A primary As recoil in InGaAs2 (CuAu-type ordered zinc blende, 2 Ga + 2 In nearest neighbours, 144-atom supercell, 0 K, PKA ≈3° from [111] and 70° from the nearest bond, impact parameter 2.2 Å to the As atom 3.3 Å ahead along the path, single trajectory at E_PKA = 9.95 eV) was studied in r2SCAN molecular dynamics, where its time of the highest potential energy equals 210.8 fs, its distance of the struck atom from its site (at the highest potential energy) equals 3.49 Å, its closest As-As approach in the cell equals 2.30 Å, its closest As-Ga approach in the cell equals 2.34 Å, its closest As-In approach in the cell equals 2.45 Å and its closest Ga-Ga approach in the cell equals 3.70 Å.

Within r2SCAN molecular dynamics, a primary Ga recoil in GaSb (F-43m) (7.57 eV transferred to an atom coordinated to 4 Sb, single event, 144 atoms per cell, 0 K, initial momentum along [0.27 -0.77 1], 48° off the direction to a bonded atom, Ga lying 4.2 Å downrange at a lateral offset of 1.1 Å) is found to have a time of the highest potential energy of 232.9 fs, a distance of the struck atom from its site (at the highest potential energy) of 4.47 Å, a closest Ga-Ga approach in the cell of 2.54 Å, a closest Ga-Sb approach in the cell of 2.20 Å and a closest Sb-Sb approach in the cell of 3.19 Å.